Au₂Nb₂V in I4/mmm, Ti-on-vanadium substitution, substitution level 1/5 by r2SCAN meta-GGA => unit-cell edge length a 3.325 Å, c-axis length 15.30 Å, average of the 14 shortest interatomic distances from the doping site 2.977 Å, relative change in volume per atom 0.735 %
(010) Ag₂Ba₃Sn₂ surface in C2/m, film thickness 12.4 Å by HSE06 hybrid DFT (remark: doubtful: it includes the strain energy of another functional's geometry) => γ_surf 0.6 J m-2
La2AuCu2 in P4/mbm, Cd substituting for Cu, 1 in 12 by WC (remark: doubtful: it includes the strain energy of another functional's geometry) => ΔE_sub 0.3 eV
Ag₇Al in Fm-3m, Si-on-Al substitution, substitution level 1/4 by AM05 (remark: doubtful: it includes the strain energy of another functional's geometry) => ΔE_sub 0.8 eV
MoFePtNi in I-4m2 by AM05 => calculated VBM–CBM gap 0.0 eV
TiIn in Pmma, (110) surface, 10.2 Å film by HSEsol (remark: doubtful: it includes the strain energy of another functional's geometry) => γ_surf 1.5 J m-2
(001) AgHfSc surface in Pnma, film thickness 12.0 Å by HSE06 hybrid DFT => DOS within ~0.2 eV of E_F 0.946 states/eV per atom
Al₃VZr₂ in R-3m, neutral Al-on-Zr antisite defect, simulation box of 24 atoms by r2SCAN+D3(BJ)-ATM+SOC => DOS within ~0.4 eV of E_F 0.728 states/eV per atom